Computed values

At the DFT (LDA) level, trigonal AlB2N2P (No. 156) (-2% biaxial strain in the (0001) plane) shows a mean atomic volume of 9.0 Å³ per atom. According to AM05, Ir3Si (Pm-3m) has a mean atomic volume of 13.5 Å³ per atom.